Simulation summary

[HSE] Cd4S3Te(010) slab [Cm], film 4.2 angstroms in thickness: CBM depth below vacuum = 3.28 eV
[GGA-PBEsol] Ca2Pt2Cd, (010) film, about 9 Å thick, with Pd for the outermost Pt: density of states within about 0.2 eV of the Fermi energy = 0.405 states/eV per atom